Calculated properties

Task: estimate the rev-vdW-DF2 result for CH3CHI on Ru(0001) with 2.9 TMM nm⁻² preadsorbed (1.02 nm² cell, tmm: trimethylenemethane).
Answer: net Bader charge on the adsorbate -0.16 e, work function change on adsorption -0.23 eV and highest harmonic wavenumber of the adsorbate 3012 cm-1